Simulation summary

We ran LDA on Co2 Cu1 Sn2 [Pmma] and found that its total magnetic moment per atom is 0.04 μ_B/atom.